Formula; Symmetry; System; Method; Remark; Result; observed
N3TaV2; P31m, trigonal; -; rev-vdW-DF2; -; mean density of states in a window of roughly ±0.4 eV centred on EF 0.555 states/eV per atom; -
NbMoS3Se; P3m1; -; rev-vdW-DF2; -; formation energy from the elements -1.04 eV per atom; -
S3Se2TeZr3; Cm, monoclinic; -; r2SCAN+rVV10; -; V/N 25.7 Å^3/atom; -
Al3AsSb2Se3Zn3; Cm, monoclinic; -; PET-MAD-S 1.6 (machine-learned potential); -; "aggregate shear-wave velocity VS 2.556 km/s; θD^el 289.1 K"; -
Br2CdH4O2; C2/m, monoclinic; -; PBEsol; -; "theoretical density 3.308 g cm⁻³; mean nearest-neighbour (NN) spacing 1.425 Å; a-axis lattice constant 9.407 Å; lattice parameter b 9.124 Å; c lattice constant 3.970 Å; angle between the a and c axes of the conventional cell 114.8 deg"; -
Cd2Hg2S5Zn; I-4m2, tetragonal; -; r2SCAN+rVV10; -; V/N 24.0 Å^3/atom; -
Pt2SSe; P-4m2; -2% uniaxial strain along [110]; r2SCAN; -; V/N 20.1 Å^3/atom; -
HfSe2; R-3m; -3% biaxial strain in the (0001) plane; HSE06+D3; doubtful: two programs disagree under rev-vdW-DF2; computed band gap Eg 0.57 eV; unstrained HfSe2 (P-3m1): band gap = 1.13 eV